ordered Zr$_{0.25}$Ti$_{0.75}$O$_2$ (space group C2/m) by rigid-ion Morse (force field) -> cell volume per atom 11.0 Å³/atom
Hf$_5$TiN$_6$ (space group P2/m) by vdW-DF-cx -> cell volume per atom 11.2 Å³/atom
ordered Zr$_{0.5}$Ti$_{0.5}$Mn$_2$ (space group P$\bar{3}$m1) by DFT-PBE -> cell volume per atom 13.5 Å³/atom
TiNbC (space group R3m) by MACE-MPA-0 (machine-learned potential) -> cell volume per atom 13.7 Å³/atom
Cs2Pb2H3Br3 (space group Pmm2) by DFT-PBEsol -> cell volume per atom 33.8 Å³/atom
Sc$_5$AlN$_6$ (space group C2/m), -1% biaxial strain parallel to (001) by DFT-PBE -> cell volume per atom 10.9 Å³/atom
LiCa$_2$In (space group Fm$\bar{3}$m) by DFT-r2SCAN -> cell volume per atom 28.7 Å³/atom
ordered Sc$_{0.5}$In$_{0.5}$N (space group P4/mmm) by DFT-PBEsol -> cell volume per atom 11.9 Å³/atom